Simulation summary

[PET-OMAD-S+D3(BJ) (machine-learned potential)] rhombohedral TlGaSeTe in R3m, no. 160: bulk modulus B0 = 37 GPa
[r2SCAN+rVV10] TaWS3Se, ultrathin sheet, uniaxially strained in-plane by +1%, normal to a shortest lattice vector (remark: doubtful): work function Φ = 5.79 eV
[DFT (PBEsol)] monoclinic Cs6ZnSnS6 in Cm, no. 8, biaxially strained by +1.2% in the (100) plane: conduction-band effective mass = 0.41 mₑ
[DFT (r2SCAN)] hexagonal TiWSi in P-62m, no. 189: DOS near EF (about ±0.2 eV) = 0.808 states/eV per atom
[DFT (PBEsol)] orthorhombic KNO2 (potassium nitrite) in Imm2, no. 44: computed energy gap = 2.43 eV
[PET-OMAD-S (machine-learned potential)] HfZrW2Mo2 in Imm2, at 3 GPa: mean atomic volume = 17.6 Å^3/atom
[HSE06@PBE] rhombohedral Ca3AsPO8 in R3m, no. 160, uniaxially strained by +3% along [11-20]: computed minimum vertical band gap = 6.328 eV
[DFT (PBEsol)] anduoite (ruthenium diarsenide), biaxially strained by +1.6% in the (001) plane: lowest zone-center optical phonon frequency (negative if imaginary) = 125.9 1/cm